Simulation summary

Within DFT-HSE06, SrScAg2Ga2 [P-3m1] (+2.25% uniaxial strain along [0001], other dimensions held) is found to have a theoretical band gap E_g of 0.00 eV.

Within DFT-HSE06, K₄TlInCl₆ [C2/m] ((010) biaxial strain, ε = +1.5%) is found to have a theoretical band gap E_g of 4.31 eV.